DFT results

crystal & system & theory & remark & log10 of the uptake selectivity for Mo(110) over GaN (ratio of rates) at 250 °C & log10 of the uptake selectivity for Mo(110) over GaN (ratio of rates) at 400 °C & log10 of the uptake selectivity for Mo(110) over GaN (ratio of rates) at 550 °C \\
\hline
adsorbate-free Mo(110) paired with GaN(0001) bearing one OH or H$_{2}$O on each surface Ga atom in a 3:1 ratio & initial uptake of MoF6 with no inhibitor, precursor gas at 10 Pa & transition-state theory on r²SCAN+rVV10 (no better than guessing on published processes) & this method missed its lab check on sticking probabilities; first steps on ideal surfaces, not a film's selectivity; the slab has a lower form; this approach missed its lab check on selectivity; uptake on GaN may be too high; uptake on Mo(110) may be too high & 0.0 & 0.0 & 0.0 \\